α-Fe2O(PO4): calculated and measured properties

Density
- calculated, r2SCAN+U: 4.13 g/cm³
- lab: 4.039 g/cm³ (α, single crystal)
- lab: 4.18 g/cm³ (single crystal, direct density measurement)